Computed values

formula, space group, system, functional, remark, work function Φ [eV]
Ta2W, -, "(001) thin film, approximately 10 Å thick", vdW-DF3-opt2, -, 4.28
orthorhombic YCo2In, Pmma, "(001) surface, t_film = 21.2 Å", HSE06, doubtful, 4.20
tetragonal MgLaCu2Al, I-4m2, "(100) surface, t_film = 6.2 Å", r²SCAN, -, 3.46
rhombohedral SrAgIn2, R-3m, "(11-20) surface, t_film = 9.3 Å", GGA-PBEsol, -, 3.77